First-principles data

Al (Fm-3m), F-H pair (F off-centre on a vacant Al site and interstitial H), 108-site supercell, 2.66 Å apart, sharing 1 host neighbour, F beside 3 Al, H beside 4 Al | DFT-r2SCAN | change in the relaxation volume on pairing 1.2 Å³ | largest displacement of a host atom 0.32 Å | Bader charge of F -1.04 e | shortest F-Al distance 1.90 Å | displacement of F off the lattice site 1.65 Å | Bader charge of H -1.13 e
copper (Fm-3m, cubic), interstitial O paired with Zn substituting for Cu, 4.03 Å pair in a 108-site cell, 1 host atom common to both first shells, O–Cu coordination number 6 | DFT-r2SCAN | change in the relaxation volume on pairing -0.3 Å³ | largest displacement of a host atom 0.19 Å | Bader charge of Zn 0.28 e | shortest Zn-Cu distance 2.45 Å | displacement of Zn off the lattice site 0.04 Å | Bader charge of O -1.14 e
molybdenum (Im-3m, cubic), substitutional Ti-Ti pair on Mo sites, 108-site supercell, pair separation 3.14 Å, lattice-site separation 3.15 Å, 4 common host neighbors | DFT-r2SCAN | change in the relaxation volume on pairing 0.2 Å³ | largest displacement of a host atom 0.03 Å | Bader charge of Ti 1.20 e | shortest Ti-Mo distance 2.75 Å | displacement of Ti off the lattice site 0.01 Å
Ir (Fm-3m), Al-N pair (Al on Ir's site and interstitial N), 108-site supercell, 4.22 Å apart, sharing 1 host neighbour, N beside 4 Ir | DFT-r2SCAN | change in the relaxation volume on pairing -0.3 Å³ | largest displacement of a host atom 0.30 Å | Bader charge of Al 2.24 e | shortest Al-Ir distance 2.55 Å | displacement of Al off the lattice site 0.08 Å | Bader charge of N -0.85 e